First-principles data

cubic HfSrO<sub>3</sub> by PBEsol => total energy with respect to the I4/mcm structure 32.33 meV atom⁻¹